clean W(110), tetrakis(dimethylamido)zirconium adsorbed on a full inhibitor layer of acetylacetone (enol) (bound by Hacac → C5H7O2* + ½ H2; 2.7 per nm²), cell footprint 1.48 nm² by rev-vdW-DF2//r2SCAN+rVV10 (remark: not checked against measurements) => molecular E_ads, negative for exothermic adsorption -0.65 eV
bare TiN(100) slab, MoO2Cl2 adsorbed on a full inhibitor layer of pyridine (bound by pyridine → C5H4N* + ½ H2; 4.5 per nm²), less one molecule per cell,, cell footprint 1.78 nm² by optB88-vdW//r2SCAN+rVV10 (remark: not checked against measurements; the adsorbed precursor is ionized, so this holds only at about one per cell) => molecular E_ads, negative for exothermic adsorption -1.24 eV
a-Al₂O₃ (7.2 OH/nm²), tricarbonyl(2,3-dimethylbutadiene)ruthenium adsorbed, cell footprint 1.11 nm² by ωB97M-V//r2SCAN+rVV10 (remark: not checked against measurements; one patch of a glass that a learned potential made; the slab has a lower form) => molecular E_ads, negative for exothermic adsorption -1.01 eV
a-SiO₂ (4.1 OH/nm²), (2,4-dimethylpentadienyl)(ethylcyclopentadienyl)ruthenium adsorbed, cell footprint 1.45 nm² by r2SCAN+rVV10 (remark: not checked against measurements; one patch of a glass that a learned potential made; the slab has a lower form) => molecular E_ads, negative for exothermic adsorption -1.24 eV
amorphous Si₃N₄ with surface densities of 4.3 NH₂ and 4.3 NH per nm², bis(cyclopentadienyl)ruthenium adsorbed, cell footprint 1.16 nm² by HSE06-D3(BJ)//r2SCAN+rVV10 (remark: not checked against measurements; one patch of a glass that a learned potential made; the slab has a lower form) => molecular E_ads, negative for exothermic adsorption -0.89 eV
bare Mo(110), bis(ethylbenzene)molybdenum adsorbed on a full inhibitor layer of pyridine (bound by pyridine → C5H4N* + ½ H2; 4.6 per nm²), 1.54 nm² cell by optB88-vdW//r2SCAN+rVV10 (remark: not checked against measurements; a structure isn't fully relaxed) => molecular E_ads, negative for exothermic adsorption -0.98 eV
a-HfO₂ (6.7 OH/nm²), bis(cyclopentadienyl)dimethylhafnium adsorbed on a full inhibitor layer of trimethoxy(propyl)silane (bound by Si(nPr)(OMe)3 + H* → SiC5H13O2* + CH4O; 2.5 per nm²), less one molecule per cell,, cell footprint 1.19 nm² by r2SCAN+rVV10 (remark: not checked against measurements; one patch of a glass that a learned potential made) => molecular E_ads, negative for exothermic adsorption -1.04 eV
clean Ru(0001), (1-ethyl-1,4-cyclohexadiene)(ethylbenzene)ruthenium adsorbed on a full inhibitor layer of butanal (bound by butanal → C4H7O* + ½ H2; 3.8 per nm²), less one molecule per cell,, cell footprint 1.57 nm² by rev-vdW-DF2//r2SCAN+rVV10 (remark: not checked against measurements) => molecular E_ads, negative for exothermic adsorption -0.77 eV